Calculated properties

Calculations on 3C-Ag with optB88-vdW yield a B0 of 91 GPa. Experiment gives Ag (Fm-3m) a bulk modulus of 100.7 GPa (298 K, isothermal).
With GGA-PBE, we obtain for NbMo2 (space group Fmmm) a B0 of 231 GPa.